Formula; Case; Theory; Remark; Result
dimerized Si(100)-(2×1), θ(H) = 1 ML, one H on every dimer atom; reaction Si-H* + SiMe3Cl → Si-SiMe3* + HCl (ligand exchange on a hydrogen-ended surface), in-plane supercell area 1.18 nm²; transition-state theory on ωB97M-V//r2SCAN+rVV10; not checked against measurements; "log10 of the rate constant of crossing the barrier in s⁻¹ (from the adsorbed state, 300 °C) -5.5; log10 of the rate constant of crossing the barrier in s⁻¹ (from the adsorbed state, 400 °C) -2.9"
α-cristobalite SiO2(101) with 4.9 single silanols per nm²; "reaction O-AlMe2* + N2O → O-AlMe(OMe)* + N2 (oxidant's insertion; following O-H* + AlMe3 → O-AlMe2* + CH4; the grafted Al is bonded to one O and one OH of the surface), 1.63 nm² cell"; transition-state theory on r2SCAN+rVV10; not checked against measurements; "log10 of the rate constant of crossing the barrier in s⁻¹ (from the adsorbed state, 300 °C) -1.4; log10 of the rate constant of crossing the barrier in s⁻¹ (from the adsorbed state, 400 °C) 0.8"
otherwise adsorbate-free Si(001)-(2×1) capped by one monolayer of Ge; "reaction C2H5* → H* + C2H4(g) (β-hydride elimination; the group's β H atom goes to a surface Ge atom that is two bonds from its site) at the two atoms of one dimer (Ge-C2H5 and Ge-H), in-plane supercell area 2.36 nm²"; transition-state theory on HSE06-D3(BJ)//r2SCAN+rVV10; "not checked against measurements; a spin crossing wasn't calculated; a state with two lone dangling bonds may have a lower, spin-polarized form; the products lie above the transition state"; "log10 of the rate constant of crossing the barrier in s⁻¹ (400 °C) -0.5; log10 of the rate constant of crossing the barrier in s⁻¹ (600 °C) 2.7; log10 of the rate constant of crossing the barrier in s⁻¹ (800 °C) 4.8; log10 of the rate constant of crossing the barrier in s⁻¹ (1000 °C) 6.2"